| Formula | Space group | Case | Theory | Remark | Relative change in the (0001) interplanar spacing [%] |
|---|---|---|---|---|---|
| FeCoNi2 | R-3m | -1.5% biaxial strain in the (0001) plane | DFT-PBEsol | - | 0.753 |
| portlandite (CaH₂O₂) | - | under biaxial strain of +1.5% in the (0001) plane | PBE+D3(BJ) | - | -0.823 |
| InGa₃Se₃S | P3m1, #156 | under biaxial strain of -1% in the (0001) plane | r2SCAN+D3(BJ) | - | 0.603 |
| TaV₂MoCN₃ | P3m1, #156 | under biaxial strain of +1.2% in the (0001) plane | DFT-PBE | - | -0.488 |
| LiNbO3-type LiTaO₃ | - | under biaxial strain of -1.2% in the (0001) plane | DFT-PBEsol | - | 0.749 |
| Zr₄CN₃ | R-3m, #166 | under biaxial strain of +2.4% in the (0001) plane | DFT-PBEsol | - | -1.697 |
| Ga₃AsSb₂ | P3m1, #156 | under biaxial strain of +3% in the (0001) plane | DFT (r2SCAN) | - | -1.309 |
| BiSbTe₃ | R3m, #160 | under biaxial strain of -2.25% in the (0001) plane | PBE+D3(BJ) | - | 2.461 |
| CdZnSi₂O₆ | R3, #146 | under biaxial strain of +4.5% in the (0001) plane | DFT (r2SCAN) | - | -2.835 |
| Ga₃AlAsSb₃ | R3m, #160 | under biaxial strain of -1.5% in the (0001) plane | DFT-PBEsol | - | 0.758 |
| MnSnN₂ | P3m1, #156 | under biaxial strain of -1.5% in the (0001) plane | rev-vdW-DF2 | - | 0.402 |
| akimotoite (MgSiO3) | R-3 | +1.5% biaxial strain in the (0001) plane | DFT-PBEsol | - | -0.665 |
| MgGeN2 | R3m | +1% biaxial strain in the (0001) plane | DFT-PBE | - | -0.350 |
| CdHgSeTe | P3m1 | -2% biaxial strain in the (0001) plane | DFT (r2SCAN) | - | 1.647 |
| HgZnSTe | P3m1, #156 | under biaxial strain of +1.5% in the (0001) plane | DFT (r2SCAN) | - | -1.000 |
| Cu₆In₃Al₂GaO₁₂ | P-31m, #162 | under biaxial strain of +2% in the (0001) plane | DFT-PBE | doubtful | -0.953 |